tetragonal Ti4BiSb (I4mm)
functional: r²SCAN
intraband plasma frequency: 2.12 eV
rms band velocity at the Fermi level: 2.54 ×10⁵ m/s
figure of merit ρ0λ: 29.7 ×10⁻¹⁶ Ω m²
lowest plasma frequency ωp: 0.95 eV
largest principal plasma frequency: 2.51 eV
figure of merit ρλ along the optimal transport axis: 21.4 ×10⁻¹⁶ Ω m²

La2Co3ZnGe4 (P-4m2)
functional: r²SCAN
average volume of lanthanum atoms by Bader partitioning: 20.7 Å³
average volume of cobalt atoms by Bader partitioning: 14.8 Å³
average volume of zinc atoms by Bader partitioning: 15.3 Å³
average volume of germanium atoms by Bader partitioning: 19.0 Å³

Cu4Au (Immm)
functional: r²SCAN
unscreened plasma energy of the conduction electrons: 7.97 eV
minimum unscreened plasma energy over polarizations: 7.52 eV
−Re(ε)/Im(ε) at a wavelength of 633 nm: 1.1
solar absorptance of an opaque sample: 21 %
daylight transmittance of a 10 nm film: 38 %
energy width ΔE of the hyperbolic window: 0.00 eV

triclinic C15H14N4O (P-1)
functional: r2SCAN+rVV10
effective mass of electrons at an angle of 2° to the crystallographic a axis: 5.8 m₀
electron mass 5° off the [01−1] direction: 30 m₀

orthorhombic CrAsO4 (Cmmm)
functional: r2SCAN+U
n(O 2p) per atom summed over filled states: 4.9
VBM-referenced center of mass of the occupied O 2p partial DOS: -4.05 eV

orthorhombic SrSn (Pnma)
functional: r²SCAN
lightness (L*): 74
redness (a*): 2
CIELAB b* (+ yellow, − blue): 4
C* value in CIELAB color space: 4

orthorhombic NbSnSb (Fddd), 121Sb Mössbauer effect
functional: r²SCAN
antimony isomer shift referenced to InSb: -0.05 mm/s
signed quadrupole coupling constant (QCC) of Sb: 6.66 mm/s
principal component of the electric field gradient at the antimony site: -15.2 ×10²¹ V/m²
EFG asymmetry parameter η at the Sb site: 0.71

triclinic CaAg6F12 (P1)
functional: r²SCAN
principal component of the electric field gradient at the calcium site: 1.90 ×10²¹ V/m²
EFG asymmetry parameter η at the Ca site: 0.16
unsigned quadrupole coupling constant (QCC) of Ca: 1.87 MHz
highest nuclear quadrupole resonance frequency of calcium: 0.400 MHz